Computed values

With GGA-PBEsol, we obtain for AgF6PdRb2 [I4/mmm] (-1% axial strain in the [001] direction) a density of states within about 0.2 eV of the Fermi level of 0.354 states/eV per atom, an energy relative to the unstrained cell of 0.338 meV/atom and a uniaxial stress, positive in tension of -0.781 GPa.
With vdW-DF-cx, we obtain for Cs2CuF6 [Fm-3m] (-3% axial strain in the [111] direction) a density of states within about 0.2 eV of the Fermi level of 0.943 states/eV per atom and a largest spin moment on one atom of 0.000 μB.
Calculations on VMoZn6 [P4/mmm] (+2.4% biaxial strain in the (100) plane) with GGA-PBEsol yield a density of states within about 0.2 eV of the Fermi level of 0.323 states/eV per atom, an energy relative to the unstrained cell of 8.925 meV/atom and a mean in-plane stress, positive in tension of 4.941 GPa.
With RPBE, we obtain for N3NbTa5 [Cm] a density of states within about 0.2 eV of the Fermi level of 0.362 states/eV per atom.